Calculated properties

crystal & space group & case & theory & result \\
\hline
CaB2S4 & Pbcn & calculated at 300 K & r²SCAN & median speed of the phonons responsible for heat conduction along the easiest heat-flow direction 2.6 km/s; median τ of heat-carrying phonons along the κ_max direction 1.0 ps \\
chalcostibite CuSbS2 & Pnma & at 300 K & r2SCAN+rVV10 & median group speed of heat-carrying modes in the direction of poorest heat conduction 1.4 km/s; median phonon lifetime (heat-carrying modes, minimum-κ direction) 37 ps \\
α-NdB3O6 & - & calculated at 300 K & r²SCAN & median group speed of heat-carrying modes in the direction of poorest heat conduction 2.5 km/s; median phonon lifetime (heat-carrying modes, minimum-κ direction) 6.4 ps \\
ZrMgN2 & Pnma & calculated at 300 K & r²SCAN & median group speed of heat-carrying modes in the direction of poorest heat conduction 3.1 km/s; median phonon lifetime (heat-carrying modes, minimum-κ direction) 38 ps \\
Ba4MgSi2N6 & Fddd & at 600 K & r²SCAN & median group speed of heat-carrying modes in the direction of poorest heat conduction 1.5 km/s; median phonon lifetime (heat-carrying modes, minimum-κ direction) 2.3 ps \\
AuAsO2 & C2 & calculated at 600 K & r2SCAN+rVV10 & median group speed of heat-carrying modes in the direction of poorest heat conduction 1.0 km/s; median phonon lifetime (heat-carrying modes, minimum-κ direction) 4.7 ps \\
HoNaS2 & R-3m & calculated at 600 K & r²SCAN & median group speed of heat-carrying modes in the direction of poorest heat conduction 1.9 km/s; median phonon lifetime (heat-carrying modes, minimum-κ direction) 12 ps \\
PtMn2S6 & C2/m & calculated at 300 K & r2SCAN+rVV10 & median group speed of heat-carrying modes in the direction of poorest heat conduction 1.5 km/s; median phonon lifetime (heat-carrying modes, minimum-κ direction) 68 ps \\
TbPS & Pnma & calculated at 300 K & r²SCAN & median speed of the phonons responsible for heat conduction along the easiest heat-flow direction 1.9 km/s; median τ of heat-carrying phonons along the κ_max direction 13 ps \\
Nb7BaO9 & P4/mmm & calculated at 600 K & r²SCAN & median speed of the phonons responsible for heat conduction along the easiest heat-flow direction 2.1 km/s; median τ of heat-carrying phonons along the κ_max direction 3.9 ps \\
MnVSbO6 & Pbcn & at 600 K & r2SCAN+U & median speed of the phonons responsible for heat conduction along the easiest heat-flow direction 3.0 km/s; median τ of heat-carrying phonons along the κ_max direction 4.1 ps \\
GaSiAsS & P3m1 & at 600 K & r2SCAN+rVV10 & median group speed of heat-carrying modes in the direction of poorest heat conduction 1.2 km/s; median phonon lifetime (heat-carrying modes, minimum-κ direction) 44 ps \\
Ga5P3Te3 & Pmm2 & calculated at 600 K & r2SCAN+rVV10 & median speed of the phonons responsible for heat conduction along the easiest heat-flow direction 1.5 km/s; median τ of heat-carrying phonons along the κ_max direction 11 ps \\
ZrCs2O3 & Cmcm & calculated at 300 K & r²SCAN & median group speed of heat-carrying modes in the direction of poorest heat conduction 1.3 km/s; median phonon lifetime (heat-carrying modes, minimum-κ direction) 3.6 ps \\
CsGdTe4 & P4/nbm & at 300 K & r2SCAN+rVV10 & median speed of the phonons responsible for heat conduction along the easiest heat-flow direction 1.4 km/s; median τ of heat-carrying phonons along the κ_max direction 10 ps \\
CaNb2O4 & Pbcm & at 600 K & r²SCAN & median speed of the phonons responsible for heat conduction along the easiest heat-flow direction 3.7 km/s; median τ of heat-carrying phonons along the κ_max direction 5.1 ps \\